Computed values

The Tc(Ti) defect in antiferrodistortive STO (charge -1, spin 1, about C2h symmetry, nucleus: Tc with 6 O at 1.98 to 2.02 Å, part of the defect and with the most spin) was studied in r²SCAN on HSE06 geometries (remark: transition-metal guests' couplings missed their lab check; some of the distortion may be the host's own; the orbital term is left out, and may be large), where its ⁹⁹Tc Fermi contact coupling equals -378 MHz and its technetium-99 anisotropic hyperfine coupling b (A∥ = a + 2b) equals 31.5 MHz.
Within LDA on r²SCAN+rVV10 geometries, a free-standing (112) film of 8 cation layers cut from tetragonal (P42/nmc) ZrO2 (indexed on a 3.6 × 3.6 × 5.2 Å cell, with 2 H2O taken up on each face per 37 Å² cell) (remark: the same calculation in r2SCAN+rVV10 missed its lab check; the bare film is only metastable; it may have no barrier to the lower form; only metastable) is found to have an adsorption energy per H2O relative to the bare film (negative if favorable) of -2.026 eV.
A Mg(Zn)-Cu(Zn) pair in zinc(II) oxide (charge 0, spin 1/2, about C1 symmetry, nucleus: Cu with 4 O at 1.89 to 2.04 Å, part of the defect and with the most spin) was studied in PBEsol on HSE06 geometries (remark: transition-metal guests' couplings missed their lab check; much of the isotropic part may be the PAW potential's error; the orbital term is left out, and may be large), where its isotropic ⁶³Cu HFCC equals -159 MHz.
adsorbed SiHCl3 on the Si-terminated (111) surface of C54-phase TiSi2 at a N(CH3)2 precoverage of 3.7 nm⁻² (cell cross-section 1.36 nm^2) was studied in rev-vdW-DF2, where its d_Cl–Si of the adsorbed species equals 2.05 Å and its d_Si–H of the adsorbed species equals 1.48 Å.
Within HSE06-D3(BJ) on r²SCAN+rVV10 geometries, one O atom on free-standing graphene with a four-atom hole (one C and its three neighbours) (remark: barely checked against measurements; a lower site may be missing) is found to have an energy released on binding the free atom at its most stable site of 7.45 eV, an adsorption energy referenced to ½ O2, at the deepest site of -4.77 eV and a deepest-site energy with respect to the adsorbed atom on the undefected layer of -5.85 eV.
SiF4* on Si-terminated HfSi(210) (cell axes b < c < a) was studied in optB88-vdW//rev-vdW-DF2 (remark: the same calculation in rev-vdW-DF2 missed its lab check on binding energies), where its harmonic ΔG_ads at 200 °C, 10 Pa equals 0.66 eV, its harmonic ΔG_ads at 300 °C, 10 Pa equals 0.87 eV and its harmonic ΔG_ads at 400 °C, 10 Pa equals 1.08 eV.
Within PBEsol on HSE06 geometries, N on O's site next to Y on Hf's site in monoclinic HfO2 (P21/c) (charge -1, spin 1/2, on the O site with 4 Hf at a mean 2.20 Å, about C1 symmetry, nucleus: Hf with 6 O at 2.04 to 2.30 Å and 1 N at 2.15 Å, 2.15 Å from the atom with the most spin) (remark: this charge is never the stable one) is found to have a Voronoi atomic spin population ρ of -0.003 electrons.
Within HSE06, the Au(In) defect in monoclinic Al7InN8 (Cm, No. 8) (chemically ordered alloy) (remark: spin-orbit coupling matters here, and is left out; less sure for a partly filled d or f shell; the host's gap may be too narrow) is found to have an E(0/+) - E_VBM of 1.23 eV, an E_CBM - E(0/+) of 3.31 eV, an E(-/0) - E_VBM of 2.01 eV, an E_CBM - E(-/0) of 2.53 eV, an E(2-/-) - E_VBM of 2.68 eV and an E_CBM - E(2-/-) of 1.86 eV.
An O atom (bonded to 4 Zn; 2.44 Å from the defect) at interstitial H (charge +1; as a hydroxyl; nearest metals Zn at 2.4 Å, Zn at 2.4 Å, Zn at 2.5 Å, Zn at 2.6 Å and In at 2.8 Å) in amorphous In-Zn oxide (In:Zn = 1:2) was studied in LAK on r²SCAN geometries (remark: such values missed their lab check; a learned potential made the glass), where its oxygen-17 quadrupolar coupling C_Q equals -2.52 MHz.
Within r²SCAN with HSE06 band edges, the Re(Al) defect in YAG (yttrium aluminum garnet) (Ia-3d, No. 230) (at the 16a Wyckoff position with 6 O nearest neighbours, average distance 1.92 Å) (remark: spin-orbit coupling matters here, and is left out; less sure for a partly filled d or f shell; the host's gap may be too narrow) is found to have an E(+/2+) - E_VBM of 2.20 eV, an E_CBM - E(+/2+) of 4.05 eV, an E(0/+) - E_VBM of 4.91 eV and an E_CBM - E(0/+) of 1.34 eV.
Reacted WCl5 (split into ClW (on Ta) and 4 × Cl (on Ta)) on pristine Ta(110) (surface coverage 0.81 nm⁻²) was studied in r²SCAN on r²SCAN+rVV10 geometries (remark: other products may be lower), where its work function with the adsorbate present equals 4.93 eV.
N2H4/Ru(0001) precovered with dmpd at a density of 1.3 nm⁻² (1.59 nm² cell, dmpd: 2,4-dimethylpentadienyl) was studied in r²SCAN+rVV10//rev-vdW-DF2 (remark: the same calculation in rev-vdW-DF2 missed its lab check on clean surfaces), where its adsorption energy, with more negative values meaning stronger binding equals -1.56 eV.
A surface Cu atom (bonded to 2 O; 0.9 Å below the adsorbate-free surface's top heavy atom; one of 2 alike) beside reacted trisilylamine (split into H8NSi3 (on Cu and O) and H (on Cu)) on bare Cu2O(111) (coverage 0.81 per nm²) was studied in PBEsol ΔSCF on r²SCAN+rVV10 geometries (remark: its lab check passed, but had no case like this; another termination may be more stable; the surface is metastable, as it has a lower form; its calibration, in a metal, may not carry over; other products may be lower; less sure for a transition metal in a compound), where its BE(Cu 2p3/2) relative to E_vac of the surface prior to adsorption (single-line experimental calibration) equals 937.61 eV.
The removal of one surface atom as CCl4(g) on 4H-SiC(000-1), with one H on each top C atom, after replacing 9.2 H per nm² by Cl (0.98 nm² cell) was studied in RPBE//r²SCAN+rVV10 (remark: not checked against measurements; a rebuilt layer, which a real surface needn't reach; an upper bound; on the hexagonally stacked one of this polytype's two terraces), where its energy cost of removal at the easiest site found, with any ligands abstracted from the surface equals 8.32 eV.
a single Mn adatom on free-standing pristine monolayer 1H-WSe2 under 2% biaxial tensile strain (most stable binding configuration) was studied in r²SCAN+rVV10, where its perpendicular distance from the mid-plane of the sheet equals 0.14 Å, its Bader charge of Mn equals 0.58 e, its local magnetic moment on the Mn atom from Hirshfeld partitioning equals 2.48 μB, its net spin magnetization equals 3 μB, its closest Mn–W distance equals 2.34 Å and its closest Mn–Se distance equals 2.48 Å.
substitutional Zn on the Ni site of the Σ9(221)[1-10] symmetric tilt grain boundary in CsCl-type NiAl (solute coverage 4.06 atoms/nm²) was studied in r2SCAN (remark: a lower structure may exist), where its shortest Zn-Ni contact equals 2.42 Å, its shortest Zn-Al contact equals 2.50 Å, its Zn solute Bader net charge equals -0.82 e and its solute-induced expansion normal to the boundary (relative to the clean boundary) equals 0.17 Å.
Within r²SCAN+rVV10, the reaction Si-H + H2 → Si-H + H2 of one molecule with one Si-H bond in hydrogenated amorphous silicon carbonitride (SiCN:H) with 21% H (modelled as Si46N32C26H28) (at one 1.49 Å bond picked as typical, with the attacked Si bonded to 1 H, 1 N and 2 C, and the leaving H to 1 Si, before the molecule comes) (remark: the glass is a bond-switching model) is found to have a partial charge of the attacked silicon from Bader analysis of 2.80 e and a net Bader charge on the departing H of -0.67 e.
A S(C)-S(C) pair in cubic carbon (Fd-3m, No. 227) (most stable geometry for each charge state) was studied in HSE06, where its relaxation volume ΔV_rel of the +2 charge state, Fermi energy at the valence band edge equals 17.3 Å^3, its defect relaxation volume in charge state +2 at E_F = E_CBM equals 19.0 Å^3, its rate of change of the formation energy with equibiaxial tensile strain in (001), charge +2, Fermi level at the top of the valence band equals -894 meV/%, its dE_f/dε for uniaxial stress ∥ [110] (ε > 0 in tension, q = +2, E_F = E_VBM, min. over orientations) equals -475 meV/% and its max. dE_f/dε over orientations (uniaxial stress ∥ [110], tensile ε > 0, q = +2, E_F = E_VBM) equals -410 meV/%.
An O atom (bonded to 4 Zn at 1.94 to 2.00 Å) in amorphous In-Ga-Zn oxide (In:Ga:Zn = 5:1:6) (defect-free, quenched sample 6) was studied in r2SCAN (remark: such values missed their lab check; a learned potential made the glass), where its oxygen-17 quadrupolar coupling C_Q equals -2.00 MHz and its EFG asymmetry parameter η equals 0.63.
Within DD-RSH-CAM, the Ir(Li) defect in rhombohedral LN (R3c, No. 161) (remark: spin-orbit coupling matters here, and is left out; less sure for a partly filled d or f shell) is found to have an E(4+/5+) - E_VBM of 1.90 eV, an E_CBM - E(4+/5+) of 4.30 eV, an E(3+/4+) - E_VBM of 2.35 eV, an E_CBM - E(3+/4+) of 3.84 eV, an E(2+/3+) - E_VBM of 2.84 eV and an E_CBM - E(2+/3+) of 3.35 eV.
A N(O)-N(O) pair in monoclinic IGZO (P2/m, No. 10) (Ga and Zn ordered in rows, charge +1, spin 1/2, on the O site with 2 Ga and 2 Zn at a mean 1.99 Å and the O site with 2 Ga and 2 Zn at a mean 1.99 Å, about C2h symmetry, nucleus: Ga with 3 O at 1.80 to 1.87 Å and 1 N at 1.85 Å, 1.85 Å from the atom with the most spin, mean of 2 alike) was studied in r²SCAN on HSE06 geometries (remark: the isotropic part lacks core polarization; in a test radical the isotropic part was over 25% off the all-electron value), where its isotropic hf interaction constant a of ⁶⁹Ga equals -63.9 MHz and its b(⁶⁹Ga) (axial hf term, A∥ = a + 2b) equals 2.13 MHz.
B transport along the symmetric Σ13 (510)[001] tilt grain boundary in bcc Mo was studied in r2SCAN (remark: this method missed its lab check), where its relative stability of substitutional B (energy above the lowest-energy B state there) equals 1.86 eV and its energy of interstitial B above the most favourable B configuration there equals 0.00 eV.
The reaction Hf(NMe2)2* + F* + Ga(NMe2)3(g) → Hf(NMe2)3* + GaF(NMe2)2(g) at a top Hf atom (originally bonded to 6 F) on amorphous HfF4 (1.39 nm² cell) was studied in rev-vdW-DF2//r²SCAN+rVV10 (remark: not checked against measurements; a state may be metastable; one site of one small amorphous model), where its ΔE_rxn for the ligand-uptake step equals 0.43 eV.
Al(C2H5)Cl* → Al(C2H5)* + Cl* on the Al-terminated Ni2Al3(10-11) surface was studied in rev-vdW-DF2 (remark: this method puts whole depositions too far uphill), where its reaction energy E_rxn, non-interacting separate adsorbates equals -0.45 eV.